| Formula | Space group | System | Theory | Remark | Result | lab value |
|---|---|---|---|---|---|---|
| CsVF5 | Pnma | - | r²SCAN+U | - | net magnetic moment μ 0.0 μB/atom | - |
| BaOs2O6 | P4/m | - | DFT (r2SCAN) | - | theoretical density 8.76 g cm⁻³; energy relative to competing phases 60 meV/atom; cohesive energy per atom 5.57 eV per atom; total DOS at the Fermi energy 0.22 per eV per atom | - |
| ZrV2O5 | Cmcm | - | hybrid DFT (HSE06) | - | calculated VBM–CBM gap 3.1 eV | - |
| Li<sub>2</sub>AsF | Cmcm, No. 63 | treated as non-magnetic | r²SCAN+rVV10 | - | calculated minimum direct energy gap 1.24 eV | - |
| PdFe<sub>5</sub>Sb<sub>4</sub> | Cm, No. 8 | - | DFT (r2SCAN) | the magnetic order is undecided | net magnetic moment μ 1.3 μB/atom | - |
| Pb2InGaTe5 | I4/mmm | - | r²SCAN+rVV10 | - | net magnetic moment μ 0.0 μB/atom | - |
| Sn<sub>3</sub>In<sub>4</sub>O<sub>12</sub> | P-1, No. 2 | treated as non-magnetic | r²SCAN+rVV10 | - | formation enthalpy -1.9 eV per atom | - |
| AlN | P4<sub>2</sub>/mnm, No. 136 | - | DFT (r2SCAN) | - | formation enthalpy -1.6 eV per atom | AlN (hexagonal, P63mc): formation enthalpy = -318.6 kJ/mol |
| Mn2Ni3Si3 | Cmcm | no spin | DFT (r2SCAN) | - | theoretical density 7.07 g cm⁻³; cohesive energy per atom 4.57 eV per atom; total DOS at the Fermi energy 0.682 per eV per atom | - |
| Mn5CP2 | Cmcm | - | r²SCAN+rVV10 | - | net magnetic moment μ 0.0 μB/atom | - |
| PdV4O9 | P4/n | - | r²SCAN+U | - | shear elastic modulus 44 GPa; Young's modulus 108 GPa | - |
| MnSr<sub>3</sub>AsF<sub>5</sub> | P4/nmm, No. 129 | - | r²SCAN+U | - | K<sub>0</sub> 65 GPa | - |